Simulation summary

When Pb4GeS4Se (R3m) is calculated with r2SCAN+rVV10, the computed smallest direct gap is 0.494 eV.